At the rev-vdW-DF2 level, solid Mn(C5H4tBu)2 (molecular crystal, space group P21/c, Z = 2 in the primitive cell) shows a lowest optical phonon frequency at q = 0 of 31 cm^-1.